formula, space group, functional, remark, mixing energy relative to SnSiO4 and SnGeO4 in the P21 structure [meV per atom]
Sn2SiGeO8, P1, GGA-PBEsol, doubtful: the cell and its end members may not have kept one structure, 48.53